Pd2Ni, slab cut parallel to the (001) plane, roughly 12 Å in thickness, a {110} face of the cubic parent, outermost palladium substituted with copper by DFT (LDA) -> computed E_gap 0.00 eV